1. hydroxylated monoclinic HfO₂(001) surface (7.6 bridging OH/nm²), surface Hf atom (bonded to 7 O; 1.5 Å below the surface's top heavy atom; one of 4 alike): HSE06 ΔSCF on r2SCAN+rVV10 geometries (remark: its lab check passed, but had no case like this; its calibration, in a metal, may not carry over; less sure for a transition metal in a compound) Hf 4f7/2 CEBE (vs. vacuum, calibrated to one measured line) 21.54 eV